DFT results

crystal; space group; system; theory; remark; result; observed
Rb2ZnO2; No. 72; -; r²SCAN; -; heat of formation -1.42 eV per atom; -
NiIrSb2; Pnnm; -; r2SCAN+rVV10; -; magnetic moment 0.00 μ_B/atom; -
CaRe9Ru50; No. 6; -; r²SCAN; -; "rigidity modulus 194 GPa; elastic modulus 487 GPa"; -
CdZnTe2; Pna21; -; HSE06+D3; -; heat of formation -0.49 eV per atom; -
KTl3Cr2V2Cl10F2; No. 1; -; r²SCAN; -; K0 15 GPa; -
AlB2-type MgB2; No. 191; -; revTPSS; -; calculated electronic band gap 0.00 eV; band gap = 0 eV (a metal, no gap)
PtTe5; No. 164; -; r2SCAN+D4; -; volume 29.0 Å3/atom; -
PbHg2Sc3Hf3N5; No. 156; -; PBEsol; -; volume 14.8 Å3/atom; -
YCuO3; Pnma; -; r2SCAN+U; -; magnetic moment 0.00 μ_B/atom; -
magnesite (MgCO3); -; -; r2SCAN+rVV10; -; heat of formation -2.27 eV per atom; formation enthalpy = -1112 kJ/mol (298 K)
PtSbSiS4Br3; No. 2; -; r2SCAN+rVV10; -; "ρ_calc 4.63 g/cm³; formation energy ΔEcp relative to the most competing phases 30 meV per atom; cohesive energy (E_coh) 3.63 eV per atom"; -
Cs2Na10Pt13Cu10; No. 12; -; PBEsol; -; magnetic moment 0.00 μ_B/atom; -
AlCrS3; Cmc21; -; r2SCAN+rVV10; -; magnetic moment 0.60 μ_B/atom; -
LiLaPd6B; No. 131; -; r²SCAN; -; magnetic moment 0.00 μ_B/atom; -
KBa14GdNi16O32; No. 6; -; r2SCAN+U; -; calculated electronic band gap 1.80 eV; -
Li6Mg6In6Te17Se; P1; -; HSEsol; -; heat of formation -0.83 eV per atom; -
BaSn30MoSe32; P1; -; r2SCAN+rVV10; -; "maximum local moment m_max 2.55 μ_B; μ_0M_s 0.00 T; energy of the lowest non-ferromagnetic order relative to the ferromagnetic state -6 meV per magnetic atom"; -
Sn4SbTe2; No. 166; -; r²SCAN; -; "ρ_calc 5.89 g/cm³; formation energy ΔEcp relative to the most competing phases 35 meV per atom; cohesive energy (E_coh) 3.00 eV per atom; D(EF) 0.15 per eV per atom"; -
RbAcSiO4 (210); No. 62; -; r²SCAN; on (210), next to Ac, O and Rb; r2SCAN energy of H2 fragments coadsorbed on neighboring sites 0.14 eV; -
Al4GeP3; P-43m; (221) surface; r²SCAN; -; surface formation energy 0.80 J/m2; -
Ag2Al; Cmcm; -; r²SCAN; -; volume 16.4 Å3/atom; -
AlTi3O6; No. 148; -; r²SCAN; -; "ρ_calc 4.30 g/cm³; formation energy ΔEcp relative to the most competing phases 76 meV per atom; cohesive energy (E_coh) 6.59 eV per atom"; -
MgVO2 (10-3); No. 10; -; r²SCAN; may be polar; surface formation energy 1.63 J/m2; -
LiSc2I2Br; No. 139; -; r2SCAN+rVV10; -; heat of formation -1.13 eV per atom; -
Hf3In2N2; R-3m; -; r²SCAN; -; "ρ_calc 11.49 g/cm³; cohesive energy (E_coh) 5.90 eV per atom; D(EF) 0.515 per eV per atom"; -
AcInO3; No. 185; -; r²SCAN; -; volume 16.8 Å3/atom; -
cubic double perovskite Sr2AlTaO6; -; -; r²SCAN; -; calculated electronic band gap 4.17 eV; -
Li3YB2N4; No. 164; -; r²SCAN; -; K0 101 GPa; -
Mg3In2Si3O12; No. 62; -; PBEsol; -; "ρ_calc 4.16 g/cm³; formation energy ΔEcp relative to the most competing phases 19 meV per atom"; -
Al2SeO6; No. 136; -; r²SCAN; -; "ρ_calc 4.76 g/cm³; cohesive energy (E_coh) 5.06 eV per atom"; -
SrCaY2Sc4Si4S4; P21/m; -; r²SCAN; -; "surface energy of the most stable facet and termination 0.41 J/m2; WF of the most easily formed facet in its most stable termination 1.77 eV"; -
EuUO4; No. 65; -; r²SCAN; -; volume 15.6 Å3/atom; -